rev-vdW-DF2 gives PtF₆ adsorbed on the Pt (111) facet a change in zero-point vibrational energy (ZPVE) upon adsorption of 0.02 eV, a q_Bader(ads) of -1.15 e, a Δφ on adsorption at 1.29 nm² per adsorbate of 1.81 eV and a highest unscaled harmonic adsorbate frequency ω_max of 622 cm^-1.
rev-vdW-DF2 predicts that Al(C2H5)2Cp adsorbed on Al/Cu-terminated η2-CuAl(001) (axes b < c < a) (remark: an adsorbate's ring lies on the surface, and has nearly left its metal) has a change in zero-point vibrational energy (ZPVE) upon adsorption of -0.05 eV, a q_Bader(ads) of -1.49 e, a Δφ on adsorption at 1.48 nm² per adsorbate of -0.27 eV and a highest unscaled harmonic adsorbate frequency ω_max of 3077 cm^-1.
rev-vdW-DF2 predicts that cyclo[C(CH3)CH2CH2CH2CH] adsorbed on Ir(100) has a change in zero-point vibrational energy (ZPVE) upon adsorption of -0.07 eV, a q_Bader(ads) of -0.02 e, a Δφ on adsorption at 1.19 nm² per adsorbate of -0.97 eV and a highest unscaled harmonic adsorbate frequency ω_max of 3003 cm^-1.
rev-vdW-DF2 gives Al(EtCp) adsorbed on Al-terminated NiAl(100) (remark: an adsorbate's ring lies on the surface, and has nearly left its metal) a change in zero-point vibrational energy (ZPVE) upon adsorption of -0.08 eV, a Δφ on adsorption at 1.0 nm² per adsorbate of -0.08 eV and a highest unscaled harmonic adsorbate frequency ω_max of 2998 cm^-1.
rev-vdW-DF2 predicts that HMe-amd adsorbed on Al-terminated Ni2Al3(10-11) (HMe-amd: N,N'-dimethylacetamidine) has a change in zero-point vibrational energy (ZPVE) upon adsorption of 0.06 eV, a q_Bader(ads) of -1.67 e, a Δφ on adsorption at 1.21 nm² per adsorbate of -0.70 eV and a highest unscaled harmonic adsorbate frequency ω_max of 3276 cm^-1.
rev-vdW-DF2 gives HCHO adsorbed on Al/Cu-terminated θ-CuAl2(101) a change in zero-point vibrational energy (ZPVE) upon adsorption of 0.09 eV, a q_Bader(ads) of -1.44 e, a Δφ on adsorption at 1.41 nm² per adsorbate of -0.05 eV and a highest unscaled harmonic adsorbate frequency ω_max of 2962 cm^-1.